reaction Hf(CH3O)(MeCp)(CH3)* → Hf(CH3O)(CH3)* + (MeCp)* on Hf/N-terminated HfN(100)
functional: rev-vdW-DF2
remark: this method puts whole depositions too far uphill
reaction energy relative to isolated adsorbed species, without coadsorbate interactions: 0.64 eV

surface reaction CO* → C* + O* over the Al-terminated (10-11) plane of Ni$_2$Al$_3$
functional: rev-vdW-DF2
remark: not checked against measurements
reaction energy relative to isolated adsorbed species, without coadsorbate interactions: -2.45 eV

elementary step H$_2$O* → OH* + H* on Rh(211) precovered with 1.7 cyclopentadienyl groups per nm², cell cross-section 1.78 nm^2
functional: r2SCAN+rVV10//rev-vdW-DF2
remark: not checked against measurements; the search may have missed a lower arrangement of the layer; the slab's lower magnetic state isn't used
reaction energy relative to isolated adsorbed species, without coadsorbate interactions: -0.61 eV

dissociation of adsorbed C$_2$H$_6$ into 2 adsorbed CH$_3$ on the Si-terminated Mo$_5$Si$_3$(110) surface
functional: optB88-vdW//rev-vdW-DF2
remark: not checked against measurements
reaction energy relative to isolated adsorbed species, without coadsorbate interactions: -0.18 eV

dissociation of adsorbed CCCHCHO into adsorbed CHCHCC and O on Ir(100)
functional: RPBE//rev-vdW-DF2
remark: not checked against measurements
reaction energy relative to isolated adsorbed species, without coadsorbate interactions: -0.21 eV

reaction TiCpCl* → TiCl* + (Cp)* on Si/Ti-terminated Ti5Si3(0001)
functional: rev-vdW-DF2
remark: this method puts whole depositions too far uphill; the program warned about an electronic state
reaction energy relative to isolated adsorbed species, without coadsorbate interactions: 0.27 eV

silicon-rich a-SiN:H ([H] = 13 at.%, cell composition Si$_{52}$N$_{56}$H$_{16}$), reaction Si-Si + H2 → Si-H + H-Si of one molecule with one Si-Si bond, one 2.37-Å bond chosen because its product lies low, the Si under attack bonded to 3 N and 1 Si, the departing Si to 3 N and 1 Si at 98°, 98° and 117° to that bond
functional: PBE0-D3(BJ) on r2SCAN+rVV10 geometries
remark: the same calculation in r2SCAN+rVV10 missed its lab check on reaction energies; the glass is a bond-switching model
ΔE$_{rxn}$ (vs. free molecule + empty glass, negative = favourable): -0.60 eV

reaction Al(CH3CH(CH2)CH3)(Me-amd)* → Al(CH3CH(CH2)CH3)* + Me-amd* on Al/Cu-terminated θ-CuAl2(101), Me-amd: N,N'-dimethylacetamidinate
functional: optB88-vdW//rev-vdW-DF2
remark: this method puts whole depositions too far uphill
reaction energy relative to isolated adsorbed species, without coadsorbate interactions: 0.36 eV

BHOC(CH$_3$)(CHC(CH$_3$)(O))* → BH* + acac* on Pt(111), acac: acetylacetonate
functional: RPBE//rev-vdW-DF2
remark: not checked against measurements
reaction energy relative to isolated adsorbed species, without coadsorbate interactions: 0.37 eV

I elimination from cyclo[CH(SiI$_2$)CHCHCHCH]* to cyclo[CH(SiI)CHCHCHCH]* + I* on HfSi(210) with Si termination (axes b < c < a)
functional: optB88-vdW//rev-vdW-DF2
remark: not checked against measurements
reaction energy relative to isolated adsorbed species, without coadsorbate interactions: -0.20 eV

dissociation of Al(CH$_3$CH(CH$_2$)CH$_3$)Cl$_2$* into Al(CH$_3$CH(CH$_2$)CH$_3$)Cl* and Cl* on Al-terminated NiAl(100)
functional: r2SCAN+rVV10//rev-vdW-DF2
remark: this method puts whole depositions too far uphill
reaction energy relative to isolated adsorbed species, without coadsorbate interactions: 0.06 eV

SiH$_2$Cl$_2$* → SiHCl$_2$* + H* step on Co/Si-terminated CoSi(100) carrying 1.3 preadsorbed N,N'-diisopropylacetamidinate (iPr-amd) ligands per nm², 1.56 nm² cell, iPr-amd: N,N'-diisopropylacetamidinate
functional: rev-vdW-DF2
remark: not checked against measurements; it may split as it lands
reaction energy relative to isolated adsorbed species, without coadsorbate interactions: -0.23 eV